Calculations on Gd2CoIr5Pt4 in Immm, #71 with DFT-PBEsol yield a mass per unit volume of 17.36 g cm⁻³, a mean NN distance of 2.634 Å, a length of lattice vector a of 5.272 Å, a unit-cell parameter b of 8.671 Å, a unit-cell edge length c of 8.853 Å and a mean interatomic distance between iridium and its 8 nearest neighbouring atoms of 2.627 Å. Calculations on BiAlF6 in R-3 with DFT-PBEsol yield a V/N of 14.6 A^3/atom. Calculations on WSi3C4 in Amm2, #38 (under biaxial strain of -1.5% in the (001) plane) with GFN1-xTB (tight binding) yield a lowest zone-center optical phonon frequency (negative if imaginary) of 118.6 1/cm. Calculations on GaAl2B2P5 in R3m, #160 with mTASK yield a theoretical direct band gap of 1.649 eV.